{"compound": "amorphous In-Ga-Zn oxide (In:Ga:Zn = 2:2:1)", "system": "In atom (with a share of the trapped electrons; neighbours O at 2.06, 2.14, 2.20 and 2.28 Å; nearest metal In at 2.74 Å; 3.97 Å from the defect) at interstitial H (charge -1; as a hydroxyl; nearest metals In at 2.6 Å, Ga at 2.7 Å, In at 2.8 Å, In at 2.9 Å and In at 2.9 Å)", "method": "HSE06 ΔSCF on r2SCAN geometries", "remark": "not checked against measurements; a learned potential made the glass; the structure isn't a minimum in HSE06; metals trap two of the electrons, and in HSE06 such forms are almost never as stable as charge +1; includes a lasting rearrangement of the glass; without the cell's charged background, about 0.2 eV higher per unit of positive charge", "indium 3d core-level binding energy minus its mean value in the film without defects [eV]": -0.33}
{"compound": "bare copper(111)", "system": "reaction HfCp(NMe2)3 → Hf(C5H5)(NMe2)2* + NMe2* (HfCp(NMe2)3 = (cyclopentadienyl)tris(dimethylamido)hafnium) at a full inhibitor layer of ethanol (bound by EtOH → C2H5O* + ½ H2; 4.7 per nm²), 1.48 nm² supercell, gas pressure 10 Pa", "method": "transition-state theory on rev-vdW-DF2//r2SCAN+rVV10", "remark": "not checked against measurements; a surface atom is drawn up, over an unknown barrier; an unconfirmed saddle; includes a rearrangement of the surface; the inhibitors move aside, over an unknown barrier; with estimated vibrations", "log10(k/s⁻¹) from the adsorbed state at 250 °C": -2.0}
{"compound": "AlI/Al3Ti(110) (Al-terminated)", "method": "optB88-vdW//rev-vdW-DF2", "remark": "the same calculation in rev-vdW-DF2 missed its lab check on binding energies", "ΔG of adsorption at 200 °C and a pressure of 10 Pa, harmonic adsorbate model [eV]": -0.89, "ΔG of adsorption at 300 °C and a pressure of 10 Pa, harmonic adsorbate model [eV]": -0.65, "ΔG of adsorption at 400 °C and a pressure of 10 Pa, harmonic adsorbate model [eV]": -0.41}
{"compound": "(001) facet of CuCl2", "system": "ligand transfer Cl* + H(Me2amd) → Me2amd* + HCl (Me2amd = N,N'-dimethylacetamidinate), which hands Me2amd to a top Cu atom (originally bonded to 4 Cl), 1.67 nm² supercell", "method": "HSE06-D3(BJ)//r2SCAN+rVV10", "remark": "not checked against measurements; a lower magnetic state may exist; its electronic state is in doubt", "E_ads of the reactant prior to reaction (more negative = stronger binding) [eV]": -0.47}